Computed values

With hybrid DFT (HSE06), we obtain for CdHg2MgSSe3 (space group Pm) a ΔH_mix relative to Cd3MgSSe3 (Pm) and Hg3MgSSe3 (Pm) of 4.513 meV/atom.